Computed values

Within r2SCAN+rVV10, CoCp2 adsorbed on bare Cu(100) (molecularly adsorbed at 0.99 per nm²) is found to have a shortest bond from adsorbate C to surface Cu of 2.51 Å, a largest Co-C bond length change upon adsorption of -0.067 Å and a largest adsorption-induced change in C-C bond length of 0.031 Å.
Within DFT-HSE06, S on P's site next to a vacancy of P in zinc-blende InP in F-43m (charge +1, spin 1/2, about C1 symmetry, nucleus: In with 3 P at 2.56 to 2.62 Å and 1 In at 3.23 Å, 4.08 Å from the atom with the most spin) (remark: this charge is never the stable one; the isotropic part lacks core polarization) is found to have a ¹¹⁵In HFC tensor principal value closest to zero of 950 MHz, an intermediate-magnitude principal value of the ¹¹⁵In hyperfine tensor of 958 MHz and a largest-magnitude principal component of the indium-115 hyperfine interaction of 1072 MHz.
Within r2SCAN+rVV10, initially bare ZrN(100), after replacing 1.2 N per nm² by 3 Cl each (0.84 nm² cell) is found to have a mean net atomic charge (Bader) before modification, surface Zr that gains 1 added Cl neighbors of 1.99 e, a mean atoms-in-molecules (AIM) Bader charge after the modification for surface Zr having 1 added Cl in its coordination shell of 1.98 e, an initial mean bond distance to back-bonded N neighbours, intact bonds, for surface Zr that takes up 1 added Cl of 2.264 Å and a post-modification average Zr–N back-bond distance (unbroken bonds) at surface Zr sites with 1 added Cl of 2.268 Å.
a single C atom inserted into amorphous Ru₃₇Ta₃₇N₂₆ (in one cell, at the most stable site, with nearby atoms Ru 2.08, Ta 2.08, Ru 2.10, Ru 2.11, Ta 2.24, Ta 2.28 Å away, without zero-point energy) was studied in PBEsol on rescaled r2SCAN geometries (remark: not checked against measurements; a cell of the glass isn't fully settled; a learned potential made the glass), where its solution energy per atom at the lowest-energy site, referenced to diamond equals -0.68 eV.
Within DD-RSH-CAM, Li_B in Al₇BN₈ in Cm (alloy with an ordered atomic arrangement) is found to have a FWHM at 300 K of the luminescence from electron capture by a centre of charge -1 of 0.65 eV.
Within PBEsol on HSE06 geometries, Ag_Ge in rutile germanium dioxide (charge -1, spin 1, about D2h symmetry, nucleus: Ge with 6 O at 1.82 to 1.92 Å, 3.46 Å from the atom with the most spin, mean of 4 alike) is found to have a ⁷³Ge quadrupolar coupling constant of 27.9 MHz and a local spin population from Voronoi analysis of 0.004 electrons.
Within rev-vdW-DF2//r2SCAN+rVV10, the reaction O(g) → O(surface) on O/Ag(111) with 13.9 O atoms nm⁻² adsorbed on the originally clean surface (0.86 nm² surface cell) (remark: r2SCAN+rVV10 missed its lab check; a rebuilt layer, which a real surface needn't reach) is found to have a mean ΔE_rxn from zero up to this coverage of -3.49 eV.
Within rev-vdW-DF2, the band of the O-H stretch of weakly hydrogen-bonded OH bonded to Si (the higher in wavenumber of 2 such; one mode per cell) at the reacting site before the step O-HfI3* + H2O → O-HfI2(OH)* + HI (earlier: HfI4 binds at O-H and loses I as HI) on α-cristobalite SiO₂(101) slab bearing 4.9 single silanols (≡Si-OH) per square nanometer of surface (cell area 1.6 nm²) (remark: such values missed their lab check in r2SCAN+rVV10) is found to have a wave number (harmonic) of 3645 cm^-1.
Within PBEsol on rescaled r2SCAN geometries, cleavage through a sheet of interstitial H in the (111) plane of Rh in Fm-3m (8.0 H per nm² or 1 per 2 primitive cells of the plane, neutral cell, cut between atomic planes 2.19 Å apart) is found to have an E_seg per H atom (bulk → relaxed cleavage surface, negative values weaken cohesion) of -0.77 eV and a relative change in relaxed cleavage energy compared with the pristine crystal of -20.2 %.
(0001)-oriented wurtzite-type Zn₀.₆₇Mg₀.₃₃O between Re(0001) electrodes at zero bias (8 cation layers thick, ordered alloy with zigzag minority-cation chains, hcp Re strained to match the film, single domain) was studied in RPBE on r2SCAN+rVV10 geometries (remark: not checked against measurements; an interface reacted; a band edge is near the Fermi level in r2SCAN+rVV10, so carriers may spill into the film), where its electric field in the film perpendicular to the interfaces (positive in the polarisation direction) equals 4.7 MV/cm.
Within DD-PBE0 on HSE06 geometries, the In_Ga–Li_Ga center in hexagonal gallium nitride (charge 0, spin 1, about C1 symmetry, nucleus: In with 4 N at 2.09 to 2.12 Å, part of the defect, 3.81 Å from the atom with the most spin) (remark: the isotropic part lacks core polarization) is found to have a Fermi contact hyperfine parameter a of ¹¹⁵In of -18.0 MHz and an anisotropic ¹¹⁵In hyperfine interaction constant b (A∥ = a + 2b) of 2.37 MHz.
Within RPBE on rescaled rev-vdW-DF2 geometries, diffusion of F toward the bulk at the stepped Mo(321) surface (F overlayer of areal density 10.8 nm⁻² (6 atoms per cell), most weakly held atom penetrating from its optimal site on the surface to its optimal site no more than 2.15 Å beneath it, remainder left adsorbed) (remark: not checked against measurements; a lower route may have been missed) is found to have a zero-point-exclusive overall barrier height of 5.06 eV.
Within DFT-r2SCAN, GaAlAs2 (P-4m2) with Se on 1.56% of the As sites (3.4×10²⁰ cm⁻³) (ordered alloy, periodic array of neutral dopants, at the undoped r2SCAN lattice, no spin-orbit coupling) (remark: the same calculation in HSE06 missed its lab check) is found to have a Moss–Burstein shift from rigid-band filling of the pure host to the same electron concentration of 0.312 eV, a rigid-band electron optical effective mass of the undoped host at equal carrier density of 0.277 m0 and an unscreened intraband plasma energy ħω_p of the dopant-free host with the Fermi level rigidly shifted to the same electron density of 1.31 eV.
Within ωB97M-V/SMD//B3LYP-D4, the second transition state in the aqueous oxidation of the Si-C bond of SiF3-CH2SiH3 (a cluster model of SiC or SiCO) by H2O2 with F⁻ (3 further explicit waters, etchant at 1 mol/L, its parts already together, multistep oxidation; at this point: Si-O forms and 2 H transfers) is found to have a Wiberg bond index of the Si–C bond to the leaving group of 0.67, an IAO partial charge of the central Si of 1.86 e, an IAO charge on the leaving C of -1.11 e and a Wiberg index for the partially formed Si-O bond of 0.45.
Within PBE0-D3(BJ) on r2SCAN+rVV10 geometries, the reaction Ge-S + HBr → Ge-Br + H-S of one molecule with one Ge-S bond in a-GeS₂ (for one representative 2.21 Å Ge–S bond, attacked Ge coordinated by 4 S, leaving S by 2 Ge, Ge–S–Ge angle 98°) (remark: barely checked against measurements; a learned potential made the glass; probably about 0.2 eV too low, to judge by coupled cluster on molecules; leaves out any barrier to the bond's final parting) is found to have a TS energy (relative to the isolated molecule and bare glass) of 1.06 eV and an activation barrier ΔE‡ referenced to the molecule's most stable precursor state at the bond of 0.77 eV.
Mn_Al in α-alumina (charge +1, spin 3/2, about C3 symmetry, nucleus: Al with 6 O at 1.85 to 1.97 Å, 3.49 Å from the atom with the most spin, mean of 3 alike) was studied in PBEsol on HSE06 geometries (remark: the sign means little, as η is near 1), where its ²⁷Al CQ equals 2.20 MHz.
The Si_Zr–Si_Zr center in baddeleyite (zirconia) (charge +1, spin 1/2, about C1 symmetry, nucleus: O with 1 Si at 1.65 Å and 2 Zr at 2.18 to 2.72 Å, 2.13 Å from the atom with the most spin) was studied in r2SCAN on HSE06 geometries (remark: in a test radical the isotropic part was over 25% off the all-electron value), where its a_iso(¹⁷O) equals -84.8 MHz and its ¹⁷O dipolar hyperfine coupling T (A∥ = a_iso + 2T) equals -57.9 MHz.
The reaction Y-O + H2 → Y-H + H-O of one molecule with one Y-O bond in amorphous Y2O3 (at one 2.32 Å bond picked for a low transition state, with the attacked Y bonded to 6 O, and the leaving O to 3 Y at angles of 96° and 131° to the bond) was studied in transition-state theory on r2SCAN+rVV10 (remark: not checked against measurements; a learned potential made the glass; other bonds change too; may be several orders of magnitude too high; the search is unsure in glasses with a metal; includes the molecule's move from another atom, where it may react more easily; no tunnelling or back reaction), where its common logarithm of the rate constant in s⁻¹ at T = 25 °C, given a molecule neighboring the bond equals 12.1.
Within HSE06 ΔSCF, an O atom (bonded to 2 Hf at 1.90 to 1.94 Å with an angle of 137°; 2.7 Å from the defect's centre; 0.9 Å into the monoclinic HfO2 from the interface) at an O vacancy (charge 0; 3.5 Å into the monoclinic HfO2 from the interface) in a stack of (001)-oriented monoclinic HfO₂ on amorphous SiO₂ (remark: atoms' shifts narrowly missed their lab check; one small model of the interface) is found to have a ΔEB(O 1s) relative to the average inside defect-free monoclinic HfO₂ of -0.54 eV.
O₂ at the mono-H-terminated Ge(110) surface, one H per topmost Ge (coverage 0.74 per nm², reacted: split into OH (with H from the surface, on Ge) and O (on Ge), 1 O-O bond opened) was studied in r2SCAN+rVV10 (remark: not checked against measurements; other products may be lower), where its energy change on reactive adsorption of the gas-phase molecule (negative if exothermic) equals -3.14 eV.
A Zn atom (bonded to 5 O; to 4 O without the defect; 3.82 Å from the defect) at an O vacancy holding two H (charge 0; as two H on metals; the missing O was bonded to 2 In, 1 Ga and 1 Zn; nearest metals Zn at 2.1 Å, In at 2.2 Å, Ga at 2.3 Å, In at 2.4 Å and In at 3.3 Å) in non-crystalline In–Ga–Zn oxide with [In]:[Ga]:[Zn] = 1:2:1 was studied in LAK on r2SCAN geometries (remark: such values missed their lab check; a learned potential made the glass), where its ⁶⁷Zn C_Q equals -24.3 MHz.
Within DFT-r2SCAN, pentatitanium trisilicide (Ti₅Si₃) in P6₃/mcm (Mn₅Si₃ prototype, fully relaxed shear in the (011̄0)[21̄1̄0] slip system) (remark: run without spin, though a magnetic state lies lower at the highest stress) is found to have a τ_true(γ = 1.4%) of 1.28 GPa, a τ_true(γ = 3.5%) of 3.22 GPa, a τ_true(γ = 7%) of 6.51 GPa, a τ_true(γ = 10.5%) of 9.80 GPa, a τ_true(γ = 14%) of 13.0 GPa and a τ_true(γ = 17.5%) of 16.0 GPa.
the reaction Ru(CH2CHCHCH2)(PhEt)* → Ru(cyclo[C(CHCH3)CHCHCHCHCH])(CH2CHCHCH2)* + H* on Ru(0001) precovered with 7.5 O per nm² (1.59 nm² cell, PhEt: ethylbenzene) was studied in harmonic transition-state theory on rev-vdW-DF2 (remark: this method missed its lab check on clean surfaces' barriers; an adsorbate's ring lies on the surface, and has nearly left its metal; an adsorbed state may be short-lived; may be too fast, as any rise to the separated fragments isn't counted), where its log10(k1/s⁻¹), forward step, T = 200 °C equals 10.2, its log10(k1/s⁻¹), forward step, T = 300 °C equals 10.6 and its log10(k1/s⁻¹), forward step, T = 400 °C equals 11.0.
Within harmonic transition-state theory on rev-vdW-DF2, Al(C5H5)Cl2* → AlCl₂* + C5H5* over Al/Ru-terminated RuAl(110) (remark: this method missed its lab check on barriers) is found to have a log₁₀ of the surface reaction probability per collision from the gas phase at 300 °C of 0.0.